Simulation summary

At the PBEsol level, the band of the wag of CH2 bonded to C and Si (mixed with the rock of CH3 bonded to C; one mode per cell) at the reacting site after the step N-H* + Si(nPr)Cl3 → N-Si(nPr)Cl2* + HCl on (0001) surface of β-Si3N4 bearing 6.0 NH2 and 6.0 NH per square nanometer (1.5 nm² surface cell) (remark: such values missed their lab check in r2SCAN+rVV10; the product may have lower forms) shows a harmonic wavenumber of 1165 cm-1.
According to HSE06 at r2SCAN's lattice, interstitial H in wurtzite AlN (space group P63mc) (charge +1, C3v symmetry, local vibrational mode: the only one, mainly a stretch of N-H) has a harmonic wavenumber of 3638 cm-1.
According to PBEsol at r2SCAN's lattice, N on Si's site next to interstitial H in diamond cubic Si (space group Fd-3m) (charge 0, C3v symmetry, local vibrational mode: the highest of 3, mainly a stretch of Si-H) has a harmonic wavenumber (64-site cell, one k-point) of 2077 cm-1.
According to PBEsol, the band of the rock of CH3 bonded to Si (the highest in wavenumber of 3 such; 3 modes per cell) at the reacting site after the step O-H* + SiMe3(OEt) → O-SiMe3* + EtOH on amorphous SiO2 with a surface OH density of 4.1 nm⁻² (1.5 nm² surface cell) (remark: such values missed their lab check in r2SCAN+rVV10; one small patch, and a learned potential made the glass; the product may have lower forms) has a harmonic wavenumber (intensity-weighted mean) of 836 cm-1.
According to HSE06 at r2SCAN's lattice, C on As's site next to interstitial H in zinc-blende GaAs (space group F-43m) (charge 0, C3v symmetry, local vibrational mode: the 2nd highest of 4, a bend or wag of H across its bond to C, 2-fold degenerate) has a harmonic wavenumber (64-site cell, one k-point) of 800 cm-1.
According to r2SCAN+rVV10, the band of the in-plane vibration of H bonded to three Co (the 3rd highest in wavenumber of 4 such; one mode per cell) on Co(0001), with a full layer of H in fcc hollows (0.8 nm² surface cell) (remark: such values missed their lab check in r2SCAN+rVV10) has a harmonic wavenumber of 974 cm-1 and a harmonic wavenumber with D in place of H of 689 cm-1.
At the r²SCAN level, the v_{O}–H_{i} pair in m-zirconium oxide (charge -1, at a 4-fold site of O, C1 symmetry, local vibrational mode: the highest of 2) (remark: the structure may be metastable in r2SCAN) shows a harmonic wavenumber of 1447 cm-1, a harmonic wavenumber (72-site cell, one k-point) of 1444 cm-1 and a harmonic wavenumber (D in place of the defect's H) of 1032 cm-1.
According to r²SCAN, the Ge_{Ga}–N_{i} pair in wurtzite gallium mononitride (space group P63mc) (charge 0, Cs symmetry, local vibrational mode: the highest of 5, mainly a stretch of N-N) has a harmonic wavenumber of 1107 cm-1, a harmonic wavenumber (¹⁵N in place of ¹⁴N at the defect's N) of 1092 cm-1 and a harmonic wavenumber (¹⁵N in place of ¹⁴N at an N 1.43 Å from the defect's N) of 1087 cm-1.
According to rev-vdW-DF2, the band of the antisymmetric Ge-H stretch of GeH3 bonded to Ge (2 modes per cell) at the reacting site before the step GeH3* → GeH* + H2(g) (at two bonded surface atoms (Ge-GeH3 and Ge-H)) on (110)-oriented germanium with hydrogen surface termination outside the reaction site (1.4 nm² surface cell) has a harmonic wavenumber (intensity-weighted mean) of 2072 cm-1.
At the r2SCAN+rVV10 level, a gain peak (mostly the symmetric Ge-H stretch of GeH3 bonded to Si) in the infrared difference spectrum (after less before, reacting groups only, field normal to the surface, 20 cm-1 line width) of the step Ge2H6(g) → GeH3* + GeH3* (at the two atoms of one dimer (bare Si and bare Si)) on Si0.25Ge0.75(001) slab with 2×1 reconstruction and H passivation of the remaining surface sites (2.5 nm² surface cell) (remark: the product may have lower forms) shows a harmonic wavenumber of 2119 cm-1.
At the ωB97X-D3(BJ) level, gaseous GeOBr⁺ (singlet, rearranged, cation of: bromooxogermanium) shows a harmonic wavenumber (mode 1 of 3 in ascending order) of 161 cm-1, a harmonic wavenumber (mode 2 of 3 in ascending order) of 645 cm-1 and a harmonic wavenumber (mode 3 of 3 in ascending order) of 728 cm-1.
At the PBEsol level, the band of the symmetric N-C stretch of CH3 bonded to N (mixed with the rock of CH3 bonded to N; one mode per cell) at the reacting site after the step O-H* + SiMe2(NMe2)2 → O-SiMe2(NMe2)* + HNMe2 on hydroxylated (-111) surface of monoclinic HfO2 with 2.3 terminal OH/nm² and 2.3 bridging OH/nm² (1.3 nm² surface cell) (remark: such values missed their lab check in r2SCAN+rVV10; the product may have lower forms) shows a harmonic wavenumber of 908 cm-1.